{"compound": "a-InGaZnO (In:Ga:Zn = 4:2:3)", "system": "O atom (bonded to 2 Ga and 1 Zn; 3.81 Å from the defect) at interstitial H (charge -1; as a hydroxyl; nearest metals Ga at 2.2 Å, Zn at 2.2 Å, Ga at 2.5 Å, Zn at 2.6 Å and In at 3.1 Å)", "method": "r2SCAN meta-GGA", "remark": "such values missed their lab check; a learned potential made the glass; metals trap two of the electrons, and in HSE06 such forms are almost never as stable as charge +1; includes a lasting rearrangement of the glass", "NQCC C_Q for ¹⁷O [MHz]": 4.67, "η_Q": 0.60}
{"compound": "(101)-oriented α-cristobalite SiO2 with a single-silanol surface concentration of 4.9 × 10¹⁴ cm⁻²", "system": "C atom (in C2H6AlO3; bonded to 2 H, O and Al) of the adsorbed product of the step O-AlMe2* + O3 → O-AlMe(CH2-OOOH)* (earlier: AlMe3 monomer binds at O-H and loses Me as CH4), coverage 0.61 per nm²", "method": "PBEsol ΔSCF on r2SCAN+rVV10 geometries", "remark": "not checked against measurements; the product may have lower forms", "C 1s binding energy shift relative to C bonded to 3 H and Al in gas-phase trimethylaluminum [eV]": 1.21}
{"compound": "one tantalum atom on an unsupported, defect-free monolayer of 1T-HfS2", "system": "where it lands, in a periodic sheet of 48 atoms", "method": "HSE06+rVV10 on r2SCAN+rVV10 geometries", "highest occupied level relative to vacuum on the atom side [eV]": -5.46, "LUMO energy relative to the vacuum level on the atom's side [eV]": -4.79}
{"compound": "cubic Sc2O3", "space_group": "Ia-3", "system": "Sb on Sc's site, on the 8a site with 6 O neighbours at a mean 2.12 Å", "method": "r2SCAN with HSE06 band edges", "ZPL energy for hole capture by the 0 charge state [eV]": 3.00, "Franck-Condon shift d_FC for capture of a hole by a center of charge 0 [eV]": 1.16, "mean phonon energy E_ph for capture of a hole by the 0 charge state [meV]": 60, "Huang–Rhys factor (lower bound) for hole capture in the 0 charge state": 19.3, "classical barrier for nonradiative hole capture in charge state 0 [eV]": 0.72, "full width at half maximum of the emission band at 300 K for hole capture at charge 0 [eV]": 0.69}